Computed values

Task: estimate the HISS result for V_O with added N near the a-Al₂O₃/a-SiO₂ interface (0.6 Å into the a-Al₂O₃ from interface 1) (remark: one site in one model; an unsure charge correction; the same calculation in HSE06 missed its lab check).
Answer: transition level above valence band of amorphous Al2O3 (+2/+1) 1.93 eV and transition level above valence band of amorphous Al2O3 (+1/0) 2.28 eV